First-principles data

formula	method	remark	thermochemical onset at 0 K [eV]
dipolar dissociation (DD) channel e⁻ + MoCl(OH) → [OH]⁻ + [MoCl]⁺ + e⁻ (gas phase)	ωB97M-V//ωB97X-D3(BJ)	not checked against measurements	10.32